HSE06 run on indium gallium zinc oxide (ZnInGaO4) in #160, As dopant on an O site, Wyckoff position 3a (0, 0, 0.36) (remark: further charges may be stable) finished: zero phonon line (hole capture at charge -1) = 2.50 eV, relaxation energy (hole capture at charge -1) = 0.70 eV, mean phonon energy (hole capture at charge -1) = 51 meV, lower bound on the Huang Rhys factor (hole capture at charge -1) = 13.6, classical barrier to nonradiative capture (hole capture at charge -1) = 1.15 eV, emission peak if radiative (hole capture at charge -1) = 1.80 eV
r2SCAN run on iron arsenic sulfide (FeAsS) in #14, (001) facet, As-terminated, with S beneath, from the bulk band edges finished: electron affinity = 4.43 eV
r2SCAN+rVV10 with HSE06 band edges run on As6 Ca5 Sn2 in #55, Al dopant on a Sn site finished: transition level above valence band (0/-1) = 0.01 eV, transition level below conduction band (0/-1) = 0.79 eV
DD-RSH-CAM run on monoclinic aluminum niobate in #12, Nb interstitial finished: transition level above valence band (+2/+1) = 4.90 eV, transition level below conduction band (+2/+1) = 1.74 eV, transition level above valence band (+1/0) = 5.25 eV, transition level below conduction band (+1/0) = 1.39 eV, transition level above valence band (0/-1) = 5.64 eV, transition level below conduction band (0/-1) = 1.00 eV
r2SCAN+U run on Ca1 F6 Sr1 V1 in #163, (10-12) facet, terminated by 2 F, with F beneath finished: filled surface states above valence top = 0.29 eV, tensile surface stress averaged over directions = 0.5 N/m
r2SCAN with HSE06 band edges run on ordered ZnSe0.75S0.25 in #160, N dopant on a Se site, 3a position (0, 0, 0.56), optimal growth conditions for forming this defect finished: formation energy with Fermi level at valence band top (charge 0) = 2.65 eV, formation energy with Fermi level at valence band top (charge -1) = 2.76 eV
r2SCAN with HSE06 band edges run on Ag3 N1 O3 Se1 in #161, N-on-O antisite finished: zero phonon line (hole capture at charge -1) = 1.15 eV, relaxation energy (hole capture at charge -1) = 0.24 eV, mean phonon energy (hole capture at charge -1) = 43 meV, classical barrier to nonradiative capture (hole capture at charge -1) = 0.84 eV, emission peak if radiative (hole capture at charge -1) = 0.90 eV, emission width at 300 K (hole capture at charge -1) = 0.29 eV
r2SCAN run on Co1 Ga3 Rh4 in #47, (010) facet, Rh2Ga2-terminated, with CoRh2Ga beneath and, on the other side, CoRh2Ga-terminated, with Rh2Ga2 beneath finished: mean surface energy = 1.76 J/m², mean tensile surface stress averaged over directions = 3.3 N/m
r2SCAN run on ordered Ga0.75Al0.25P in #215, neutral vacant P site, P-rich conditions finished: formation energy = 4.20 eV
r2SCAN run on Cu3FeS4 in I-42m, (001) surface, ending in half a plane of Cu over 2 S finished: work function = 6.11 eV
HSE06 run on zinc-blende aluminum arsenide in #216, vacancy–Si defect pair (Va_As–Si_Al) (remark: Si_Al–v_As can rearrange into a lower defect) finished: metastable transition level above valence band (+2/+1) = 0.98 eV, metastable transition level below conduction band (+2/+1) = 1.11 eV, metastable transition level above valence band (+1/0) = 0.84 eV, metastable transition level below conduction band (+1/0) = 1.25 eV
r2SCAN+rVV10 with HSE06 band edges run on C12H12CdCl2N2O2 in #2, vacant H site, on the 2i (0.08, 0.91, 0.7) site finished: unpaired electrons (charge +1) = 0.00, unpaired electrons (charge 0) = 1, unpaired electrons (charge -1) = 0.00
r2SCAN+rVV10 run on ordered AgGaTe1.5Se0.5 in #5, (001) facet, Ag-terminated, with Te beneath, from the bulk band edges finished: electron affinity = 4.31 eV
r2SCAN+U run on double perovskite Ba2NiMoO6 in Fm-3m, neutral Ba vacancy, Ba-rich finished: formation energy = 9.94 eV
r2SCAN+rVV10 with HSE06 band edges run on molybdenum ditelluride (MoTe2) in #187, F dopant on a Te site, 2h position, fractional coordinates 1/3, 2/3, 0.08 finished: zero phonon line (hole capture at charge 0) = 0.72 eV, relaxation energy (hole capture at charge 0) = 0.39 eV, mean phonon energy (hole capture at charge 0) = 14 meV, lower bound on the Huang Rhys factor (hole capture at charge 0) = 27.3, classical barrier to nonradiative capture (hole capture at charge 0) = 0.07 eV
r2SCAN+U run on Mn2 O5 Sr2 in #55, (100) facet, terminated by a half layer of O, with O and SrO beneath finished: outer atoms move out from slab middle (O) = -0.48 Å
HSE06 run on Ni3 O4 in #65, (201) facet, O-terminated, with Ni3O2 beneath, from the bulk band edges finished: electron affinity = 4.55 eV
r2SCAN+U run on La3CoO6 in Cmc21, (110) surface, ending in O over La, O and Co finished: moment within spheres of topmost atoms (Co) = 2.79 μB
HSE06 run on wurtzite beryllium oxide in #186, H–F defect pair (H_i–F_O) finished: metastable transition level above valence band (+2/+1) = 5.38 eV, metastable transition level below conduction band (+2/+1) = 4.20 eV, metastable transition level above valence band (+1/0) = 3.32 eV, metastable transition level below conduction band (+1/0) = 6.26 eV, metastable transition level above valence band (0/-1) = 9.05 eV, metastable transition level below conduction band (0/-1) = 0.53 eV
r2SCAN+rVV10 with HSE06 band edges run on Al2SbAs in I-42d, Sb vacancy (remark: further charges may be stable) finished: transition level above valence band (+3/+1) = 0.08 eV, transition level below conduction band (+3/+1) = 1.75 eV, transition level above valence band (+1/-1) = 0.94 eV, transition level below conduction band (+1/-1) = 0.89 eV, transition level above valence band (-1/-2) = 1.72 eV, transition level below conduction band (-1/-2) = 0.11 eV
r2SCAN run on Fe1 Si3 Tm3 in #12, neutral vacant Si site, Wyckoff 4i, x = 0.39, y = 0, z = 0.92, silicon-rich growth finished: unrelaxed formation energy = 2.77 eV, change of net moment without 4f moments = 0.0 μB
HSE06 run on lead sesquioxide (Pb2O3) in #148, (0001) facet, Pb-terminated, with 3 O beneath, from the bulk band edges finished: ionization potential = 5.45 eV
r2SCAN with HSE06 band edges run on Sr2YSbO6 in P21/c, Li on Sr's site finished: emission width at 300 K (electron capture at charge 0) = 0.66 eV
HSE06 run on Ta2Pt3S8 in Pbam, (110) surface, ending in Pt over S, S and Ta, from the bulk band edges finished: ionization potential = 5.86 eV
r2SCAN with HSE06 band edges run on Au2 Ba1 O8 Sr4 in #139, vacant Sr site, at the allowed chemical potentials that minimize its formation energy (remark: further charges may be stable) finished: formation energy with Fermi level in mid gap = 1.73 eV
r2SCAN run on T2-phase Ta5GeB2, (101) facet, terminated by a half layer of Ta, with Ta and B beneath finished: outer atoms move out from slab middle (Ta) = -0.11 Å
r2SCAN+U+rVV10 run on Cl5 Li2 Ni1 in #63 finished: nearest neighbours (Ni–Cl) = 2.21 Å, nearest neighbours (Li–Cl) = 2.43 Å
HSE06 run on PbFCl-type NdSF, (101) facet, S-terminated, with F beneath, from the bulk band edges (remark: 4f levels left out) finished: electron affinity = 4.49 eV
r2SCAN run on ordered Hf0.125Ti0.875N in #225, (100) facet, HfTi3N4-terminated, with Ti4N4 beneath finished: work function = 2.52 eV
r2SCAN run on In6 O12 Te1 in #148, (10-11) facet, InO2-terminated, with In beneath finished: surface energy = 1.27 J/m²
r2SCAN with HSE06 band edges run on Li5TlO4 in P42/nmc, Mg on Tl's site finished: transition level above valence band (0/-1) = 1.20 eV, transition level below conduction band (0/-1) = 2.10 eV
r2SCAN+rVV10 run on CaInI2Br in P21/m finished: formation energy = -1.39 eV per atom